Mg₃PbZn₂S₆ in P1, no. 1; PET-OMAD-S (machine-learned potential) (remark: without LO-TO splitting); highest zone-center phonon frequency 362 cm-1
Ba₂AlTaO₆ in Fm3̄m, no. 225; MS2 (remark: doubtful: it includes the strain energy of another functional's geometry); formation energy -3.21 eV/atom
Mg2SnS4 in I-42m; HSE06; bulk modulus 31 GPa
ordered VSnS₃.₅Se₀.₅ in P3m1, no. 156, P = 1 GPa; LDA; net magnetic moment 0.17 μB/atom
Ag₂CdSiS₃Te in Cm, no. 8; LAK; theoretical band gap 1.08 eV
Lu₄AsTe₃ in Cmmm, no. 65, P = 0.5 GPa; MS-B86bl; density of states within about 0.2 eV of the Fermi level 0.381 states/eV per atom
MnNi₅ in P6̄2m, no. 189, biaxially strained by -1.5% in the (0001) plane; HSE06; density of states within about 0.2 eV of the Fermi level 0.369 states/eV per atom; spin polarisation near the Fermi level -38.35 %; largest spin moment on one atom 4.006 μB
C₄H₄N₈ in P2₁/c, no. 14, P = 6 GPa; LDA; mean electron effective mass 1.27 m_e
tistarite (Ti₂O₃), +3% [11̄00] uniaxial strain; GFN1-xTB (tight binding); theoretical band gap 0.00 eV; vs experimental value: unstrained Ti2O3 (corundum, R-3c): band gap = 0.2 eV (298 K)
SrCd₂YTe₄ in Imma, no. 74, ordered, space group Imma, 62% unlike pairs; r2SCAN-L; density of states within about 0.4 eV of the Fermi level 0.445 states/eV per atom
Ni₂Cu in P3̄m1, no. 164, (0001) in-plane biaxial strain of +1.5%, no out-of-plane cell relaxation; PBEsol; density of states within about 0.2 eV of the Fermi level 1.395 states/eV per atom; mean Fermi velocity 2.394 10⁵ m/s; spin polarisation near the Fermi level -69.30 %; largest spin moment on one atom 0.457 μB; magnetocrystalline anisotropy (positive for an easy axis) -0.075 meV/atom; magnetocrystalline anisotropy per volume (positive for an easy axis) -1.096 MJ/m³
CoAl₂Ga₂ in C2/m, no. 12; r²SCAN; formation energy -0.20 eV/atom
ordered Ti₀.₈Zr₀.₂Te₂ in P3̄m1, no. 164; HSE06+D3(BJ); theoretical band gap 0.00 eV
Ti₂ScN in R3̄m, no. 166; HSE06; bulk modulus 131 GPa
Ru₄PtRh₃Co₆ in Pm, no. 6; PBEsol; density of states within about 0.4 eV of the Fermi level 1.235 states/eV per atom; spin polarisation near the Fermi level -24.07 %; largest spin moment on one atom 1.822 μB
Ag₆CdIn in P4/mmm, no. 123; r²SCAN; density 10.00 g/cm³; mean distance to the nearest neighbour 2.941 Å; lattice constant a 4.164 Å; lattice constant c 8.369 Å; mean distance from the In site to its 12 nearest neighbours 2.958 Å
USi₂ in Cmmm, no. 65; PBEsol; formation energy -0.32 eV/atom; vs experimental value: USi2 (phase not stated): formation enthalpy = -30.6 kcal/mol, or -0.442 eV/atom (298 K)
PbZrP₂O₈ in C2/m, no. 12; rSCAN; theoretical band gap 4.70 eV
Mn₂CrGeS₆ in R3, no. 146; PBEsol; transverse speed of sound in a polycrystal 3.716 km/s; elastic Debye temperature 491.8 K
CFN in Pmmn, no. 59; optB88-vdW; hole mass (harmonic mean over directions) 2.522 m_e
Ti₃Rh₂Cu₂Al in Pmm2, no. 25; BLYP; volume 15.5 Å³/atom
NbGeO₄ in Cmmm, no. 65; PBEsol; volume 10.6 Å³/atom
Zn₂GePbAs₄ in I4̄2m, no. 121; MACE-MPA-0 (machine-learned potential); shear modulus (Hill average) 21.03 GPa; Young's modulus (Hill average) 55.92 GPa; elastic constant C11 70.25 GPa; elastic constant C12 45.10 GPa; elastic constant C13 45.90 GPa; elastic constant C33 79.24 GPa
Hf₄C₂GeZn in P6̄m2, no. 187; mBEEF; formation energy -0.75 eV/atom